DFT results

Compound	Space group	Case	Theory	Remark	Result
ferroelectric LiNbO3	R3c	interstitial Cr	r²SCAN	-	QTAIM charge of the Cr atom with the defect in the +2 charge state 1.66 e
tetragonal PbTiO3	P4mm	Cr(Pb)	r²SCAN	-	QTAIM charge of the Cr atom with the defect in the +3 charge state 2.11 e; QTAIM charge of the Cr atom with the defect in the +1 charge state 1.84 e; QTAIM charge of the Cr atom with the defect in the 0 charge state 1.41 e
FeSi-type RuSi	P2_13	Cr(i)	r²SCAN	this charge state isn't settled	QTAIM charge of the Cr atom with the defect in the +2 charge state 0.13 e
hexagonal MoSi2	-	Cr(i)	r²SCAN	this charge state isn't settled; may be far off, from a poor partition	QTAIM charge of the Cr atom with the defect in the 0 charge state -0.64 e; QTAIM charge of the Cr atom with the defect in the -1 charge state -0.76 e; QTAIM charge of the Cr atom with the defect in the -2 charge state -0.65 e
Si2ON2	Cmc21	interstitial Cr	r²SCAN	this charge state isn't settled	QTAIM charge of the Cr atom with the defect in the -1 charge state 0.82 e; QTAIM charge of the Cr atom with the defect in the -3 charge state 0.24 e
corundum-type Ga2O3	-	Cr(i)	r²SCAN	-	QTAIM charge of the Cr atom with the defect in the +6 charge state 2.24 e; QTAIM charge of the Cr atom with the defect in the +5 charge state 2.16 e; QTAIM charge of the Cr atom with the defect in the +4 charge state 2.04 e; QTAIM charge of the Cr atom with the defect in the +3 charge state 1.77 e; QTAIM charge of the Cr atom with the defect in the +2 charge state 1.42 e
rocksalt MgO	-	Cr(i)	r²SCAN	-	QTAIM charge of the Cr atom with the defect in the +3 charge state 1.72 e; QTAIM charge of the Cr atom with the defect in the +2 charge state 1.24 e; QTAIM charge of the Cr atom with the defect in the +1 charge state 0.62 e; QTAIM charge of the Cr atom with the defect in the 0 charge state 0.11 e
rhombohedral GeTe	-	Cr(i)	r²SCAN+rVV10	-	QTAIM charge of the Cr atom with the defect in the +2 charge state 0.87 e; QTAIM charge of the Cr atom with the defect in the +1 charge state 0.80 e; QTAIM charge of the Cr atom with the defect in the 0 charge state 0.77 e